DFT results

α-cristobalite SiO2(101) surface with 4.9 single silanol groups per nm², band of the antisymmetric Si-O stretch of O bonded to two Si (one mode per cell) at the reacting site before the step O-SiMe3* + ZnEt2 → O-ZnEt* + SiMe3Et (earlier: SiMe3(NMe2) binds at O-H and loses NMe2 as HNMe2), simulation cell of 1.6 nm² by r2SCAN+rVV10 (remark: such values missed their lab check in r2SCAN+rVV10) => harmonic normal-mode frequency 1085 cm-1, harmonic wavenumber after deuteration (H → D) 1085 cm-1